Computed values

TbNiAl₂ [Cmcm], (001) facet, 6.8 Å thick layer; PBEsol+U+SOC; work function: 3.92 eV
ScZrZn₂ [P4/mmm], (110) facet, 11.5 Å thick layer; SCAN+rVV10; work function: 4.02 eV
Bi3AsSe2 [C2/c], (010) surface, 20.7 Å film; HSE06; work function: 3.73 eV
Ca₂VIr₃ [P6₃/mmc], (101̄0) facet, 14.2 Å thick layer; r2SCAN; work function: 3.13 eV
La₆C₂N [C2/m], (010) facet, 5.5 Å thick layer; r2SCAN; work function: 2.60 eV
Ti4Ru5Ge [P4/mmm], (101) surface, 9.0 Å film; HSE06; work function: 3.56 eV
MoRu₃Al₂ [P4/mmm], (110) facet, 4.2 Å thick layer; LDA; work function: 4.80 eV
Mg4Ag3Sn [R-3m], (11-20) surface, 7.1 Å film; r2SCAN; work function: 3.90 eV
Ir₂O₂F₃, (001) film, film thickness ~11 Å, plane indexed on the ordered lattice, Cl replacing the outermost F atoms; r2SCAN (remark: doubtful); work function: 6.50 eV
Sc₅Al₃ [I4/mmm], (100) facet, 6.5 Å thick layer; LDA; work function: 3.46 eV
La₂Y₂Ge₂O [I4/mmm], (100) facet, 9.1 Å thick layer; HISS; work function: 3.10 eV
Ta₄SiSe₈ [F4̄3m], (001) facet, 5.2 Å thick layer; PBEsol; work function: 4.52 eV
delta-Pd₂Al₃, (101̄0) facet, 10.9 Å thick layer; r²SCAN+rVV10; work function: 4.67 eV
BaIrRhB₂ [I4̄m2], (100) facet, 5.8 Å thick layer; HSE06; work function: 3.85 eV
Ni₃GaTe₂, Ga-site Sn in a sheet, 25% Sn-doped; MS0; work function: 4.32 eV
ordered Hf₀.₅Ti₁.₅P [I4mm], (100) facet, 5.4 Å thick layer; r2SCAN; work function: 3.73 eV
Ti₅Mn₄Co [P4/mmm], (110) facet, 4.2 Å thick layer; r2SCAN (remark: doubtful); work function: 4.21 eV
Ni6Zn2N [Fm-3m], (111) surface, 12.5 Å film; HSE06; work function: 5.25 eV
GaAl₅ [P3̄m1], (101̄0) facet, 9.9 Å thick layer; HLE17; work function: 4.83 eV
V₅Al₃ [I4̄m2], (100) facet, 5.5 Å thick layer; HSEsol; work function: 4.59 eV
Ni₂AuCu₈, (001) film, film thickness ~11 Å, plane indexed on the ordered lattice, Li replacing the outermost Cu atoms; r2SCAN; work function: 3.24 eV
ordered Mg₀.₈Zn₀.₂Y [P4/mmm], (101) facet, 10.8 Å thick layer; vdW-DF3-opt1; work function: 3.28 eV
SrBiSe₂F, Bi-site Ti in a sheet, substituted fraction x = 1/4; r2SCAN (remark: doubtful); work function: 4.46 eV
ZrGe₃ [Cmcm], (001) facet, 9.6 Å thick layer; r2SCAN; work function: 4.32 eV
MnCu₄In [P6₃mc], (101̄0) facet, 8.4 Å thick layer; HSE12; work function: 4.33 eV
Sr4Sn2Bi5 [P2/m], (001) surface, 9.9 Å film; PBEsol; work function: 3.68 eV
Mg₃Y₂Sc [P4/mmm], (110) facet, 10.4 Å thick layer; LDA; work function: 3.08 eV
La₂Sb [Pnma], (001) facet, 5.2 Å thick layer; r2SCAN; work function: 2.79 eV
Mg₂Y₃Au₂AgIn [Amm2], (110) facet, 3.8 Å thick layer; r²SCAN+D3(BJ)-ATM+SOC; work function: 3.25 eV
YScZnIn [F4̄3m], (110) facet, 5.0 Å thick layer; HSE12s; work function: 3.52 eV
Y6C2NTe3 [C2/m], (010) surface, 11.3 Å film; r2SCAN; work function: 3.15 eV
Ti₅WRu₆, (001) film, ~13 Å thick ({110} of the parent cubic lattice), outermost Ru replaced by Ir; r2SCAN; work function: 4.39 eV